Calculated properties

B migration by the interstitial mechanism in Pd2Si in P-62m (in the fastest direction, nearly isotropic) was studied in PBEsol + harmonic transition-state theory on rescaled r2SCAN geometries and vibrations (remark: not checked against measurements), where its common logarithm of the diffusion constant in m² s⁻¹ at 100 °C equals -24.1, its common logarithm of the diffusion constant in m² s⁻¹ at 400 °C equals -16.3, its common logarithm of the diffusion constant in m² s⁻¹ at 800 °C equals -12.6, its apparent activation energy of the diffusion coefficient at 400 °C equals 1.30 eV and its base-10 logarithm of the Arrhenius prefactor for diffusion in m²/s at 400 °C equals -6.5. Si–C bond cleavage in the SiC or SiCO cluster model SiF3-C(SiH3)3 by HF2⁻ in aqueous solution (3 additional explicit water molecules, 1 M etchant, associative mechanism) was studied in LC-ωPBE-D3(BJ)/SMD//B3LYP-D4 (remark: this method missed its lab check; no saddle was found, so a constrained structure stands in for it), where its G_rel of the 1st TS (forming Si–F bond, 25 °C, zero at separated reactants) equals 41.3 kJ mol⁻¹ and its Gibbs energy of the third transition state relative to the separated reactants (Si-C breaks, 25 °C) equals 100.8 kJ/mol. Within r2SCAN+rVV10, the band of the O-H stretch of hydrogen-bonded OH bonded to Si (the higher in wavenumber of 2 such; one mode per cell) at the reacting site before the step O-Ru(C5H5)(CO)2* + H2O → O-Ru(OH)(CO)2* + CpH (earlier: RuCpEt(CO)2 binds at O-H and loses Et as C2H6) on low-cristobalite SiO2(101) (single-silanol coverage: 4.9 nm⁻²) (slab model with a cell area of 1.6 nm²) (remark: such values missed their lab check in r2SCAN+rVV10; rough for a hydrogen-bonded group) is found to have an anharmonic frequency (Morse estimate) of 3418 cm^-1. Within RPBE + transition-state theory with a kT/h prefactor, a near-interface Si dangling-bond defect backed by one Si and two O in SiO2 on Si(001) (model 2) (0.9 Å into the amorphous SiO2 from interface 1, total charge 0, reaction: Si-F + H2O → Si-OH + HF) (remark: one path at one site in one model; the products have a lower arrangement; not checked against measurements) is found to have a decadic logarithm of the ZPVE-corrected rate constant of the reverse reaction in s⁻¹ at 125 °C of 0.9 and a decadic logarithm of the ZPVE-corrected rate constant of the reverse reaction in s⁻¹ at 400 °C of 6.0. A vacancy of Ga next to a vacancy of Sb in zinc-blende GaSb in F-43m (in its lowest form at each charge) was studied in r²SCAN (remark: not checked against measurements), where its (0/−2) transition level above the valence band equals 0.19 eV, its pressure coefficient of the energy separation from the VBM up to the (0/-2) level equals -113 meV/GPa and its linear pressure coefficient of E_CBM − ε(0/-2) equals 254 meV/GPa. Within r²SCAN, a pair made of a hydrogen interstitial and a tungsten substitutional on hafnium in baddeleyite-type HfO2 (spin-polarized, total moment 2 μB at charge state -1 and 1 μB at charge state -2, not the lowest-energy structure but a metastable one at charge state -2) (remark: one charge would lose its carrier to a band; from an extrapolated curve; such values missed their lab check) is found to have a relaxation energy in charge state -2, from the equilibrium geometry of charge state -1 of 0.78 eV and a S_HR in charge state -2, from the geometry of charge state -1 of 26. Within HISS + transition-state theory with a kT/h prefactor, a Si dangling bond (backed by one Ge, one O and one Si) near the interface of HfO2/SiO2 on Si0.5Ge0.5(001) strained to Si (0.4 Å into the Si0.5Ge0.5 from interface 4, the lower (001) face of Si0.5Ge0.5 against SiO2, total charge 0, reaction: Si-H + H2O → Si-OH + H2) (remark: one path at one site in one model; the products have a lower arrangement; not checked against measurements) is found to have a decadic logarithm of the ZPVE-corrected rate constant of the reverse reaction in s⁻¹ at 125 °C of -6.5 and a decadic logarithm of the ZPVE-corrected rate constant of the reverse reaction in s⁻¹ at 400 °C of 1.7. Within r2SCAN+rVV10 on rescaled rev-vdW-DF2 geometries, In in place of one Si atom in the top plane of the Co/Si-terminated CoSi2(110) surface (remark: the same calculation in rev-vdW-DF2 missed its lab check on pure metals) is found to have a substitution energy of In for Si (In referenced to gas-phase InH3 minus 3/2 H2, Si to solid Si) of -1.74 eV and a segregation energy relative to the equivalent site 3.8 Å below the surface (negative if this site is favored) of -1.73 eV. Within ωB97X-D3(BJ), the gas-phase oxidative addition Ir(hfac)(CO)2 + Si2H6 -> Ir(SiH3)2(hfac)(CO)2 (hfac = hexafluoroacetylacetonate) (hfac: hexafluoroacetylacetonate) is found to have a net charge on the Ir atom in reactant 1 by Hirshfeld partitioning of 0.10 e, a length of the reacting Si–Si bond in the second reactant of 2.33 Å, a Mayer bond order of the reacting Si–Si bond in the second reactant of 0.95 and a q_Hirshfeld(Si) at the reaction site in reactant 2 of 0.2 e. Within HSE06 on r2SCAN geometries, an O atom (bonded to 2 Ga and 1 Zn; 3.86 Å from the defect) at an O vacancy holding one H (charge -1; as H on metal; the missing O was bonded to 1 In and 2 Zn; nearest metals Zn at 1.7 Å, Zn at 1.9 Å, In at 2.3 Å, Ga at 3.3 Å and Ga at 3.7 Å) in amorphous multicomponent oxide with In, Ga and Zn cations in a mole ratio of 1:2:1 (remark: such values missed their lab check; a learned potential made the glass; metals trap two of the electrons, and in HSE06 such forms are almost never as stable as charge +1) is found to have a ¹⁷O C_Q of 5.78 MHz. aqueous [Y(H3SiO4)2(H2O)6]⁺ (dodecahedral, singlet, ligand bound by 2 O, protonated at O ×6; ligand, in any protonation state: silicate) was studied in B3LYP-D4/C-PCM with no outer waters, where its highest ν_harm equals 3841 cm^-1. Within HSE, a pair made of a vacancy on the magnesium sublattice and a fluorine substitutional on oxygen in cubic MgO in #225 (charge 0, spin 1/2, about C4v symmetry, nucleus: Mg with 6 O at 2.01 to 2.23 Å, 2.23 Å from the atom with the most spin) (remark: HSE06, which gave the structure, may spread the hole too far) is found to have a ²⁵Mg nuclear quadrupole coupling constant of 6.01 MHz, a nuclear quadrupole coupling asymmetry η of 0.00, a ∫(ρ↑ − ρ↓) dV over the atom's Voronoi cell of 0.008 electrons, a l = 0 projected spin population in the atom's PAW sphere of -0.002 electrons, a p contribution to the site's PAW-sphere spin magnetisation of 0.001 electrons and a d contribution to the site's PAW-sphere spin magnetisation of 0.003 electrons. the bond scission of adsorbed Ni(PF3)3 that gives Ni(PF3)2* and PF3* on the Al-terminated (10-11) surface of Ni2Al3 was studied in rev-vdW-DF2 (remark: this method missed its lab check; no saddle was found on the path), where its ΔE_max of the proposed path vs. adsorbed reactant equals 0.03 eV. Within LDA on PBEsol geometries, randomly distributed Ga_Al substitutional defects in cubic AlNi in #221 (defect-to-lattice-site ratio 25.0:100, corresponding to 50% of the aluminum positions) is found to have an electronic density of states at the Fermi energy, N(E_F) of 0.38 states/(eV atom). an extra Ni atom on the surface of free-standing puckered monolayer GeSe was studied in dielectric-dependent range-separated hybrid r2SCAN (remark: a charge is only barely stable), where its q at E_F = E_VBM + E_g/2 equals 0.00 e, its upper limit of the stable charge-state range equals 2 e and its smallest stable q (signed) equals -2 e. [Pb(C3H2O4)(OH)(H2O)2]⁻(aq) (distorted seesaw, singlet, ligand bound by 1 carboxyl O; ligand, in any protonation state: malonate) was studied in B3LYP-D4/C-PCM with no outer waters, where its d(Pb–O_carboxyl) equals 2.428 Å, its r(Pb-OH) equals 2.226 Å, its shortest Pb–OH2 bond length equals 2.636 Å and its maximum Pb–O distance to coordinated water equals 2.673 Å. A surface O atom (bonded to Ta, and to Hf of the adsorbate; level with the adsorbate-free surface's top heavy atom) beside the adsorbed product of the step O-H* + O-Hf(NEtMe)3* → (O)2Hf(NEtMe)2* + HNEtMe (earlier: Hf(NEtMe)4 binds at O-H and loses NEtMe as HNEtMe) on amorphous Ta2O5 with 4.7 OH per nm² (coverage 0.79 per nm²) was studied in PBEsol ΔSCF on r2SCAN+rVV10 geometries (remark: its lab check passed, but had no case like this; one small patch, and a learned potential made the glass; the surface is metastable, as it has a lower form; the product may have lower forms), where its binding energy E_b of the oxygen 1s level with respect to the vacuum level of the surface without adsorbates (calibrated to one measured line) equals 534.81 eV and its binding energy offset of the oxygen 1s photoemission peak from the substrate's own peak equals -0.53 eV. Within binary-encounter-Bethe (BEB) theory on G0W0 levels//ωB97X-D3(BJ), gaseous Se(NMe2)2 (name: bis(dimethylamido)selenium) (remark: this method missed its lab check) is found to have a maximum of the total ionization cross section σ_ion(E) for electron collisions of 21.8 Å². A pair made of a zirconium substitutional on yttrium and a zirconium substitutional on yttrium in C-type Y2O3 (charge -1, spin 1/2, on the Y site with 6 O at a mean 2.28 Å and the Y site with 6 O at a mean 2.28 Å, about C1 symmetry, nucleus: O with 1 Zr at 2.17 Å and 3 Y at 2.26 to 2.31 Å, 2.17 Å from the atom with the most spin) was studied in PBEsol on HSE06 geometries, where its a_iso(¹⁷O) equals -5.39 MHz, its axial component of the ¹⁷O hyperfine tensor, (A∥ − A_iso)/2 equals -3.11 MHz, its eQV_zz/h at the ¹⁷O nucleus equals -0.92 MHz and its ∫(ρ↑ − ρ↓) dV over the atom's Voronoi cell equals 0.053 electrons. A selenium substitutional on carbon in monoclinic B4C in #8 (Wyckoff site 2a, coordination number 6 with B ligands, mean distance 1.74 Å, optimal growth conditions for this dopant, elemental-referenced chemical potentials -0.64 eV (Se) and -0.55 eV (C)) was studied in r2SCAN with HSE06 band edges (remark: not converged with the cell's size; not checked against measurements), where its energy of formation for net charge +2 with the electron chemical potential at the VBM equals 1.96 eV, its energy of formation for net charge +1 with the electron chemical potential at the VBM equals 4.24 eV, its energy of formation for net charge 0 with the electron chemical potential at the VBM equals 6.08 eV, its energy of formation for net charge -1 with the electron chemical potential at the VBM equals 9.35 eV, its energy of formation for net charge -2 with the electron chemical potential at the VBM equals 12.62 eV and its energy of defect formation with the Fermi level at the gap centre equals 5.76 eV. Within rev-vdW-DF2//r2SCAN+rVV10, the etch step *OH + *OH → *O + H2O(g) (H2O forming from OH and a neighbouring OH; once the site has reacted with 2 HBr) on bare (111) surface of cubic bixbyite In2O3 (lateral cell size: 1.78 nm²) (remark: not checked against measurements; the initial surface may have a lower form) is found to have a reaction energy E_rxn with the separated products as the final state of 2.46 eV. Within r²SCAN, a platinum substitutional on tantalum in Aurivillius-phase Ta2Bi2SrO9 in #36 (remark: a lower state may be missing; the spin is unsure) is found to have a no. of unpaired e⁻ (charge -3) of 0.0. Within DD-r2SCAN, a titanium substitutional on tungsten in 2H-WS2 (total magnetic moment 1 μB for q = -1 and 0 μB for q = -2) (remark: an unsure charge correction) is found to have a ΔQ (-1/-2) of 0.67 amu^½ Å and a largest single-atom relaxation between charge states -1 and -2 of 0.02 Å. Within DD-RSH-CAM, a lithium substitutional on boron in monoclinic Al7BN8 in #8 (chemically ordered alloy) is found to have a nearest-neighbour Li–N distance, charge state +4 of 1.96 Å, a displacement of Li from the lattice site in charge state +4 of 1.06 Å, a nearest-neighbour Li–N distance, charge state +2 of 1.84 Å, a displacement of Li from the lattice site in charge state +2 of 0.87 Å, a nearest-neighbour Li–N distance, charge state 0 of 1.95 Å and a displacement of Li from the lattice site in charge state 0 of 0.35 Å. Within r²SCAN, N on O's site in B-Nb2O5 in C2/c (on the 8f site with 2 Nb neighbours at a mean 1.94 Å) (remark: this charge state isn't settled) is found to have a Bader charge on N for defect charge state q = +7 of 0.95 e, a Bader charge on N for defect charge state q = +5 of 0.61 e, a Bader charge on N for defect charge state q = +2 of -0.34 e and a Bader charge on N for defect charge state q = -1 of -1.22 e. Within DD-PBE0 on HSE06 geometries, a pair made of a silicon substitutional on zirconium and an aluminum substitutional on zirconium in baddeleyite (ZrO2) (charge 0, spin 1/2, about C1 symmetry, nucleus: Zr with 7 O at 2.07 to 2.22 Å, 2.22 Å from the atom with the most spin) (remark: a lower, rearranged state exists) is found to have a ⁹¹Zr quadrupole coupling constant C_Q of -46.4 MHz and a ∫(ρ↑ − ρ↓) dV over the atom's Voronoi cell of -0.012 electrons. A pair made of a hydrogen interstitial and a zirconium substitutional on aluminum in sapphire (Al2O3) (charge -1, spin 1/2, about C1 symmetry, nucleus: Al with 6 O at 1.82 to 1.98 Å, 3.63 Å from the atom with the most spin) was studied in PBEsol on HSE06 geometries, where its ²⁷Al C_Q equals -3.47 MHz and its ∫(ρ↑ − ρ↓) dV over the atom's Voronoi cell equals 0.004 electrons. a single W adatom on Ta(110) with Mn in a quarter of its top layer was studied in r2SCAN+rVV10 (remark: not checked against measurements; the clean slab's structure differs between functionals; the added element's arrangement is assumed), where its minimum activation energy for surface diffusion by hopping equals 1.544 eV and its exchange diffusion barrier with a surface atom equals 0.778 eV. Within HSE06 on r2SCAN+rVV10 geometries, polar orthorhombic (Pca21) HfO2 with Y on 6.25% of the cation sites and P on 6.25% of the cation sites (stress-free, one quasi-random Hf28Y2P2O64 cell, lowest unconstrained path found for polarization reversal in 32 formula units) (remark: not checked against measurements; the path passes a structure below both polar states) is found to have a ferroelectric switching barrier of 21.9 meV per formula unit. the gas-phase reaction Fe(CO)4(PF3) → Fe(CO)4 + PF3 was studied in a collision-limit estimate on CCSD(T)//PBE0-D3(BJ) (remark: not checked against measurements; a ground state's spin is unsure; a large T1 diagnostic), where its log10 of an upper bound on the high-pressure rate constant in s⁻¹ at 200 °C equals -1.2 and its log10 of an upper bound on the high-pressure rate constant in s⁻¹ at 300 °C equals 2.6. the gas-phase dissociative ionization e⁻ + CrO2(NMe2)2 → CrO2(NMe2)⁺ + NMe2 + 2 e⁻ was studied in PBE0-D3(BJ)//ωB97X-D3(BJ) (remark: not checked against measurements; the double hybrid and the other functionals disagree), where its 0 K thermochemical threshold energy equals 11.00 eV. Within PBEsol on r2SCAN+rVV10 geometries, an isolated slab with 6 metal-atom layers built from bulk ferroelectric Pca21 Hf0.5Zr0.5O2 in the (001) orientation (each surface takes up 1 H2O per 26 Å² cell, polar direction c, Hf and Zr ordered in alternate layers, face polarities refer to the film as cut) (remark: not checked against measurements; the film left that phase as it relaxed, and what it became depends on the search; sensitive to the arrangement of H) is found to have an electron potential energy in vacuum outside the positive polar surface minus that outside the negative one of -0.40 eV.